Calculated properties

Nb-V-W compound NbV7W6 in Pm
functional: r2SCAN meta-GGA
DOS near EF (about ±0.4 eV): 0.944 states/eV per atom

scandium rhodium germanide (Sc4Rh7Ge6) in Im-3m, Al_Ge defect, substituted fraction x = 1/12
functional: r2SCAN meta-GGA
DOS near EF (about ±0.4 eV): 0.422 states/eV per atom

hafnium oxide (Hf2O) in Pnnm, N_O defect, substituted fraction x = 1/8
functional: DFT (PBEsol)
DOS near EF (about ±0.4 eV): 0.404 states/eV per atom

Mg-Hf-Ir compound MgHf5Ir6 in C2/m, Fe_Ir defect (next to 6 Hf, 4 Ir and 2 Mg), substituted fraction x = 1/12
functional: r²SCAN+rVV10
DOS near EF (about ±0.4 eV): 0.497 states/eV per atom

Ag4Cu5 in P3m1, Au substituting for Ag (site 3 of 4), 6.25% Au
functional: DFT (PBEsol)
DOS near EF (about ±0.4 eV): 0.280 states/eV per atom

RuCo2Rh3Al6 in Pmm2
functional: DFT (PBEsol)
DOS near EF (about ±0.4 eV): 0.304 states/eV per atom
G_VRH: 122.6 GPa
isotropic Young's modulus in the Voigt–Reuss–Hill (VRH) scheme: 307.1 GPa
maximum phonon frequency at Γ (simulation cell): 429.1 cm-1
ν_VRH: 0.253
longitudinal wave speed cL in a polycrystal: 6.976 km/s

perovskite RuCaO3
functional: HSEsol
DOS near EF (about ±0.4 eV): 0.127 states/eV per atom
spin polarization ratio near the Fermi energy: -98.82 %
highest spin moment of any atom: 1.306 μB

hafnium niobium carbide (Hf2Nb16C15) in P1, two solute atoms near each other
functional: r2SCAN meta-GGA
DOS near EF (about ±0.4 eV): 0.302 states/eV per atom

L12 NbRu3 in Pm-3m, Si substituting for Nb, 25% Si
functional: DFT (PBEsol)
DOS near EF (about ±0.4 eV): 1.061 states/eV per atom

zirconium nickel silicide (ZrNi2Si2) in P4/nmm, W_Zr defect, substituted fraction x = 1/8
functional: HSE06 hybrid DFT
DOS near EF (about ±0.4 eV): 0.313 states/eV per atom

Cr3MoC2 in Fmm2
functional: LAK
DOS near EF (about ±0.4 eV): 0.765 states/eV per atom

indium aluminum arsenide (InAlAs2) in Amm2, Sb_As defect (next to 1 As), substituted fraction x = 1/18
functional: HSE06 hybrid DFT
DOS near EF (about ±0.4 eV): 0.283 states/eV per atom

Cs2NbBr2I4 in I4/mmm, neutral Nb vacancy, 36-atom cell
functional: HSE06 hybrid DFT
DOS near EF (about ±0.4 eV): 0.399 states/eV per atom

V-Ir compound VIr7 in Fm-3m, neutral vanadium-on-Ir antisite defect (next to 10 Ir and 2 V), cell size N_atoms = 32
functional: OFR2
DOS near EF (about ±0.4 eV): 0.856 states/eV per atom

Sr-Au-Zn-In compound SrAu4ZnIn in I-4m2, neutral V_In defect, cell size N_atoms = 28
functional: EV93
DOS near EF (about ±0.4 eV): 0.310 states/eV per atom

magnesium indium nitride (Mg6In2N) in Fm-3m, neutral In_N defect, cell size N_atoms = 72
functional: r2SCAN meta-GGA
DOS near EF (about ±0.4 eV): 0.369 states/eV per atom

tantalum tungsten molybdenum sulfide (Ta2WMo2S10) in Cm
functional: rVV10
DOS near EF (about ±0.4 eV): 0.373 states/eV per atom

Y-Sc-Rh-Ni compound YScRhNi in F-43m, Ti_Sc defect, substituted fraction x = 1/8
functional: r²SCAN+SOC
DOS near EF (about ±0.4 eV): 0.629 states/eV per atom

NiLiNaKO2 in I-4m2
functional: DFT (PBEsol)
remark: doubtful: the average over energy may be far from the value at the Fermi level itself, and can even change the other way
DOS near EF (about ±0.4 eV): 0.449 states/eV per atom

Hf-Pt-Ni compound HfPt2Ni in P4/mmm
functional: HSE06 hybrid DFT
DOS near EF (about ±0.4 eV): 0.153 states/eV per atom

Ti2STe3 in Pm, Bi substituting for Te (site 2 of 3), 1 in 12
functional: rVV10
DOS near EF (about ±0.4 eV): 0.566 states/eV per atom

Fe6BSi2 in P-62m
functional: DFT (PBEsol)
DOS near EF (about ±0.4 eV): 0.715 states/eV per atom
spin polarization ratio near the Fermi energy: -40.66 %
highest spin moment of any atom: 2.142 μB
magnetocrystalline anisotropy energy (MAE, easy axis positive): 0.020 meV/atom
magnetocrystalline anisotropy energy density (positive for an easy axis): 0.311 MJ/m³
orbital moment m_orb of the most strongly magnetic element: 0.046 μB

Sr-Pd-In compound SrPdIn in Pnma, Cd_Pd defect, substituted fraction x = 1/8
functional: r²SCAN+SOC
DOS near EF (about ±0.4 eV): 0.477 states/eV per atom

Ti-Ta-Zn compound Ti2TaZn6 in P6/mmm, Ag_Zn defect, substituted fraction x = 1/18
functional: DFT (PBEsol)
DOS near EF (about ±0.4 eV): 0.715 states/eV per atom

V-Ru compound V3Ru in Cmcm, Ta_V defect (site 1 of 2), Ta doping level: 16.7%
functional: r²SCAN+SOC
DOS near EF (about ±0.4 eV): 0.649 states/eV per atom

AlInAg2Pd2Zr2 in P-4m2, Sn_In defect, substituted fraction x = 1/4
functional: r²SCAN+rVV10
DOS near EF (about ±0.4 eV): 0.352 states/eV per atom

Nb-Ir compound NbIr in Pmma
functional: rev-vdW-DF2
DOS near EF (about ±0.4 eV): 0.866 states/eV per atom

Sn7Ge2Si5 in R3m, As_Ge defect (next to 1 Si and 3 Sn), substituted fraction x = 1/6
functional: DFT (PBEsol)
DOS near EF (about ±0.4 eV): 0.207 states/eV per atom

barium palladium silver antimonide (Ba2PdAg3Sb4) in P-4m2, Pb_Ag defect (4-fold site), substituted fraction x = 1/12
functional: r²SCAN+SOC
DOS near EF (about ±0.4 eV): 0.419 states/eV per atom

Mo2V2Ge3Si5 in Amm2, Ti_V defect (next to 3 Ge and 7 Si), substituted fraction x = 1/6
functional: DFT (PBEsol)
DOS near EF (about ±0.4 eV): 0.355 states/eV per atom

Ir-Co-Zn compound IrCoZn6 in Pmm2, Ga_Zn defect (site 1 of 4), substituted fraction x = 1/24
functional: r²SCAN+rVV10+SOC
DOS near EF (about ±0.4 eV): 0.415 states/eV per atom

calcium magnesium nickel antimonide (Ca2MgNi4Sb3) in P-4m2, neutral Ni_Sb defect (4-fold site), cell size N_atoms = 30
functional: r²SCAN+rVV10
DOS near EF (about ±0.4 eV): 0.648 states/eV per atom